First-principles data

Task: estimate the r²SCAN result for Nb2CrFe3 (P63/mmc) (remark: metallic, and in good metals electrons carry most of the heat).
Answer: bulk over shear modulus 2.02, longitudinal sound speed 5.92 km/s, transverse sound speed 3.23 km/s, mean sound speed 3.61 km/s, Debye temperature 449 K and minimum lattice thermal conductivity 1.2 W/(m K)

Q: What does r²SCAN+rVV10 give for monoclinic cadmium zinc telluride (Cd2ZnTe3) (Cc, No. 9)?
A: The bulk over shear modulus is 2.73, the longitudinal sound speed is 3.43 km/s, the transverse sound speed is 1.70 km/s, the mean sound speed is 1.91 km/s, the Debye temperature is 178 K and the minimum lattice thermal conductivity is 0.37 W/(m K).

Q: What does r²SCAN+U give for orthorhombic strontium lanthanum iron oxide (Sr3LaFe2O8) (Amm2, No. 38)?
A: The bulk over shear modulus is 1.81, the longitudinal sound speed is 6.43 km/s, the transverse sound speed is 3.62 km/s, the mean sound speed is 4.03 km/s, the Debye temperature is 505 K and the minimum lattice thermal conductivity is 1.3 W/(m K).

Task: estimate the r²SCAN result for Mg4NbPd5 (P4/mmm) (remark: metallic, and in good metals electrons carry most of the heat).
Answer: bulk over shear modulus 2.18, longitudinal sound speed 5.03 km/s, transverse sound speed 2.68 km/s, mean sound speed 3.00 km/s, Debye temperature 356 K and minimum lattice thermal conductivity 0.92 W/(m K)

Task: estimate the r²SCAN+U+rVV10 result for hexagonal cesium molybdenum bromide (Cs3Mo2Br9) (P63/mmc, No. 194).
Answer: bulk over shear modulus 1.83, longitudinal sound speed 2.39 km/s, transverse sound speed 1.35 km/s, mean sound speed 1.50 km/s, Debye temperature 138 K and minimum lattice thermal conductivity 0.27 W/(m K)

Q: What does r²SCAN+U give for orthorhombic TiMnSb2O8 (Cmmm, No. 65)?
A: The bulk over shear modulus is 1.98, the longitudinal sound speed is 7.48 km/s, the transverse sound speed is 4.11 km/s, the mean sound speed is 4.59 km/s, the Debye temperature is 606 K and the minimum lattice thermal conductivity is 1.7 W/(m K).

Task: estimate the r²SCAN result for tetragonal intermetallic Rh2PdZn4 (I4/mmm, No. 139) (remark: metallic, and in good metals electrons carry most of the heat).
Answer: bulk over shear modulus 2.17, longitudinal sound speed 5.22 km/s, transverse sound speed 2.79 km/s, mean sound speed 3.11 km/s, Debye temperature 377 K and minimum lattice thermal conductivity 0.99 W/(m K)

Q: What does r²SCAN give for tetragonal platinum chromium hafnium oxide (PtCrHfO6) (P42nm, No. 102)?
A: The bulk over shear modulus is 2.57, the longitudinal sound speed is 6.48 km/s, the transverse sound speed is 3.28 km/s, the mean sound speed is 3.67 km/s, the Debye temperature is 492 K and the minimum lattice thermal conductivity is 1.5 W/(m K).

Q: What does r²SCAN give for Ba8PdPt2In (P2/m) (remark: metallic, and in good metals electrons carry most of the heat)?
A: The bulk over shear modulus is 2.56, the longitudinal sound speed is 2.50 km/s, the transverse sound speed is 1.27 km/s, the mean sound speed is 1.42 km/s, the Debye temperature is 117 K and the minimum lattice thermal conductivity is 0.21 W/(m K).

Q: What does r²SCAN give for HgAl2S4 (Fd-3m)?
A: The bulk over shear modulus is 2.51, the longitudinal sound speed is 5.40 km/s, the transverse sound speed is 2.75 km/s, the mean sound speed is 3.09 km/s, the Debye temperature is 341 K and the minimum lattice thermal conductivity is 0.83 W/(m K).

Q: What does r²SCAN give for monoclinic cobalt iridium sulfide (Co4IrS8) (C2/m, No. 12)?
A: The bulk over shear modulus is 1.58, the longitudinal sound speed is 5.71 km/s, the transverse sound speed is 3.34 km/s, the mean sound speed is 3.71 km/s, the Debye temperature is 443 K and the minimum lattice thermal conductivity is 1.1 W/(m K).

Q: What does r²SCAN give for orthorhombic yttrium molybdenum nitride (YMoN3) (Cmcm, No. 63)?
A: The bulk over shear modulus is 2.06, the longitudinal sound speed is 6.75 km/s, the transverse sound speed is 3.67 km/s, the mean sound speed is 4.09 km/s, the Debye temperature is 511 K and the minimum lattice thermal conductivity is 1.4 W/(m K).

Q: What does r²SCAN give for tetragonal intermetallic MgCoIn5 (P4/mmm, No. 123) (remark: metallic, and in good metals electrons carry most of the heat)?
A: The bulk over shear modulus is 3.82, the longitudinal sound speed is 3.26 km/s, the transverse sound speed is 1.44 km/s, the mean sound speed is 1.62 km/s, the Debye temperature is 173 K and the minimum lattice thermal conductivity is 0.44 W/(m K).

Task: estimate the r²SCAN+rVV10 result for BaSrS2 (P4/nmm).
Answer: bulk over shear modulus 1.66, longitudinal sound speed 4.74 km/s, transverse sound speed 2.74 km/s, mean sound speed 3.04 km/s, Debye temperature 291 K and minimum lattice thermal conductivity 0.59 W/(m K)

Q: What does r²SCAN+rVV10 give for rhombohedral PtY8As3Te4 (R-3m, No. 166) (remark: metallic, and in good metals electrons carry most of the heat)?
A: The bulk over shear modulus is 1.66, the longitudinal sound speed is 4.48 km/s, the transverse sound speed is 2.59 km/s, the mean sound speed is 2.88 km/s, the Debye temperature is 286 K and the minimum lattice thermal conductivity is 0.60 W/(m K).

Task: estimate the r²SCAN+rVV10 result for tetragonal barium rhodium silver nitride (Ba2RhAgN) (P4/mmm, No. 123) (remark: metallic, and in good metals electrons carry most of the heat).
Answer: bulk over shear modulus 2.13, longitudinal sound speed 3.94 km/s, transverse sound speed 2.11 km/s, mean sound speed 2.36 km/s, Debye temperature 241 K and minimum lattice thermal conductivity 0.53 W/(m K)

Task: estimate the r²SCAN result for monoclinic Rb3VO8C (Cm, No. 8).
Answer: bulk over shear modulus 2.42, longitudinal sound speed 3.60 km/s, transverse sound speed 1.86 km/s, mean sound speed 2.08 km/s, Debye temperature 243 K and minimum lattice thermal conductivity 0.63 W/(m K)

Q: What does r²SCAN+rVV10 give for triclinic C13H17BO3 (P-1, No. 2)?
A: The bulk over shear modulus is 2.39, the longitudinal sound speed is 3.24 km/s, the transverse sound speed is 1.68 km/s, the mean sound speed is 1.88 km/s, the Debye temperature is 269 K and the minimum lattice thermal conductivity is 0.85 W/(m K).

Q: What does r²SCAN give for cubic intermetallic HfZrMnCu (F-43m, No. 216) (remark: metallic, and in good metals electrons carry most of the heat)?
A: The bulk over shear modulus is 2.78, the longitudinal sound speed is 4.77 km/s, the transverse sound speed is 2.35 km/s, the mean sound speed is 2.64 km/s, the Debye temperature is 310 K and the minimum lattice thermal conductivity is 0.82 W/(m K).

Q: What does r²SCAN give for cubic barium palladium zirconium oxide (Ba2PdZrO6) (Fm-3m, No. 225)?
A: The bulk over shear modulus is 1.67, the longitudinal sound speed is 6.57 km/s, the transverse sound speed is 3.79 km/s, the mean sound speed is 4.21 km/s, the Debye temperature is 524 K and the minimum lattice thermal conductivity is 1.4 W/(m K).

Q: What does r²SCAN give for monoclinic barium palladium silver silicide (Ba2Pd6AgSi) (C2/m, No. 12) (remark: metallic, and in good metals electrons carry most of the heat)?
A: The bulk over shear modulus is 2.73, the longitudinal sound speed is 3.73 km/s, the transverse sound speed is 1.85 km/s, the mean sound speed is 2.08 km/s, the Debye temperature is 221 K and the minimum lattice thermal conductivity is 0.53 W/(m K).

Q: What does r²SCAN give for kotoite (Mg3B2O6)?
A: The bulk over shear modulus is 1.58, the longitudinal sound speed is 8.99 km/s, the transverse sound speed is 5.27 km/s, the mean sound speed is 5.84 km/s, the Debye temperature is 828 K and the minimum lattice thermal conductivity is 2.5 W/(m K).

Task: estimate the r²SCAN result for monoclinic bismuth copper fluoride (BiCu2F6) (C2/m, No. 12) (remark: metallic, and in good metals electrons carry most of the heat).
Answer: bulk over shear modulus 4.64, longitudinal sound speed 3.60 km/s, transverse sound speed 1.47 km/s, mean sound speed 1.67 km/s, Debye temperature 205 K and minimum lattice thermal conductivity 0.62 W/(m K)

Task: estimate the r²SCAN result for orthorhombic barium copper fluoride (BaCuF4) (Cmc21, No. 36).
Answer: bulk over shear modulus 2.35, longitudinal sound speed 4.25 km/s, transverse sound speed 2.22 km/s, mean sound speed 2.48 km/s, Debye temperature 304 K and minimum lattice thermal conductivity 0.82 W/(m K)